Computed values

We ran r2SCAN on a neutral Al vacancy (site 2 of 3) in Ti2CuAl3 (space group P3m1) (24-atom cell, from the pure elements) and found that its defect formation energy is 1.30 eV.
We ran SevenNet-0 (machine-learned potential) on Ni2Ag2In5Bi (space group P3m1) and found that its elastic constant C11 is 73.28 GPa, its elastic constant C12 is 65.12 GPa, its elastic constant C13 is 47.51 GPa, its elastic constant C33 is 67.01 GPa and its elastic constant C44 is 5.38 GPa.